DFT results

According to HSEsol, Tl₂ZnSnSe₄ [No. 121] has a magnetic moment of 0.00 μB/atom.
At the PBE+U level, MnHPO₃ [No. 148] shows a magnetic moment of 0.00 μB/atom.
At the r²SCAN level, NaCuMnS2 [Fdd2] shows a magnetic moment of 0.00 μB/atom.
At the r2SCAN+rVV10 level, MnTe [No. 216] shows a magnetic moment of 0.00 μB/atom.